DFT results

Crystal; Symmetry; Method; Remark; Enthalpy of formation [eV per atom]
Hf5TiN5; C2/m; HSE06; doubtful: it includes the strain energy of another functional's geometry; -1.61